DFT results

## monoclinic Cu₃AsSeS₃ (Cm)
DFT-r2SCAN results
band centre from the Fermi level (filled shells, Se 4p): -3.86 eV
electrons per atom (filled shells, S 3p): 4.7
band centre from the Fermi level (filled shells, S 3p): -4.52 eV